Simulation summary

Crystal	System	Functional	Remark	Result
β-silicon nitride	Al–O complex (Al_Si–O_i), charge +1, spin 1, about C1 symmetry, nucleus: N with 2 Si at 1.73 to 1.75 Å and 1 Al at 1.83 Å, 3.0 Å from the atom with the most spin	PBEsol on HSE06 geometries	the sign means little, as η is near 1	quadrupole coupling eQVzz/h of ¹⁴N 0.91 MHz
w-aluminum nitride	O–H complex (O_N–H_i), charge +1, spin 1/2, about Cs symmetry, nucleus: N with 4 Al at 1.89 to 1.91 Å and 1 H at 2.08 Å, 2.08 Å from the atom with the most spin, mean of 2 alike	r2SCAN on HSE06 geometries	this charge is never the stable one	quadrupole coupling eQVzz/h of ¹⁴N 0.45 MHz; net spin on the atom (in its Voronoi cell) 0.087 electrons